DFT results

CCSD(T)//ωB97X-D3(BJ) predicts that the gas-phase ion-pair formation e⁻ + GeMe(OH)3 → Ge(OH)3⁻ + CH3⁺ + e⁻ (remark: not checked against measurements) has a thermodynamic energy threshold E_thr at 0 K of 10.85 eV. r²SCAN on r²SCAN+rVV10 geometries predicts that a C atom (in C6H17HfN2O; bonded to 3 H and C; one of 2 alike) of the adsorbed product of the step O-Hf(NEtMe)3* + H2O → O-Hf(NEtMe)2(OH)* + HNEtMe (earlier: Hf(NEtMe)4 binds at O-H and loses NEtMe as HNEtMe) on hydroxylated (001) face of monoclinic-phase HfO2 bearing 7.6 bridging OH groups per square nanometer (coverage 0.95 per nm²) (remark: the product may have lower forms) has an atoms-in-molecules (AIM) charge on C in the ground state of -0.03 e, a Bader charge of C with the core hole (hole charge included) of -1.12 e, a number of electrons gained by the adsorbate on core-hole formation from Bader analysis, which overestimates the charge transfer of 0.10 and a spread of initial-state C 1s binding-energy shifts over like sites (maximum minus minimum) of 0.22 eV. HSE06-D3(BJ)//r²SCAN+rVV10 gives the etch step (*Ge)2GeF2 → the surface without it + GeF2(g) (GeF2 leaving; once the site has reacted with 1 F2) on Si0.5Ge0.5(100) (2×1) reconstruction with one F on each atom of the dimers (1.22 nm² cell) (remark: r2SCAN+rVV10 missed its lab check on barriers; one random arrangement of the alloy) an activation energy E_a of 1.56 eV, a reverse activation energy from an intermediate of 0.63 eV and an effective activation energy E_a,eff (largest uphill climb from any state to a later one, desorption included) of 2.26 eV. rev-vdW-DF2//r²SCAN+rVV10 predicts that the reaction H(g) → H(surface) on H-adsorbed Ge(100) (θ = 4.7 H/nm², clean starting surface: p(2×2), buckled dimers) (1.28 nm² cell) (remark: r2SCAN+rVV10 missed its lab check on metals) has an avg. reaction energy, zero to current coverage of -2.86 eV. ωB97M-V//ωB97X-D3(BJ) gives gaseous RuMe2 (name: dimethylruthenium) (remark: the singlet is spin-contaminated, so the true gap is probably about twice this) an electronic energy of the singlet state with respect to the triplet state of 0.31 eV. harmonic transition-state theory on r²SCAN+rVV10//rev-vdW-DF2 gives the ligand dissociation step Ni(cyclo[C(CHCH3)CHCHCHCH])(ad) → cyclo[C(CHCH3)CHCHCHCH](ad) + Ni(ad) on the Si-terminated (111) facet of NiSi2 (remark: the same calculation in rev-vdW-DF2 missed its lab check on barriers; a bond is so stretched that an adsorbate may be little more than its pieces) a log10 k_f(200 °C) in s⁻¹ of 11.4, a log10 k_f(300 °C) in s⁻¹ of 11.6 and a log10 k_f(400 °C) in s⁻¹ of 11.7. PBE0-D3(BJ)//ωB97X-D3(BJ) gives the gas-phase reaction WCl5 + Si(CH3)(OSiH3)3 → W(CH3)Cl4 + SiCl(OSiH3)3 (second reactant: a molecular model of a methyl; surface modeled: a low-k organosilicate) (remark: not checked against measurements; strong spin-orbit coupling is left out) an enthalpy of reaction at 298 K of 3.7 kJ mol⁻¹. DD-PBE0 on HSE06 geometries predicts that a Zr-for-Si substitution in beta-silicon nitride (charge -1, spin 1/2, about Cs symmetry, nucleus: Zr with 5 N at 2.02 to 2.70 Å, part of the defect and with the most spin) has a ∫(ρ↑ − ρ↓) dV over the atom's Voronoi cell of 0.490 electrons.